With LDA + Kubo-Greenwood on PBEsol geometries, we obtain for Ni3Al in the amorphous state (melt-quenched, moments started parallel, atoms fixed, no phonons) (remark: the same calculation in PBEsol missed its lab check on glasses; a learned potential made the glass) a residual resistivity of the spin channel parallel to the starting moments of 160 μΩ·cm and a spin-resolved residual resistivity, spin antiparallel to the initial moments of 160 μΩ·cm.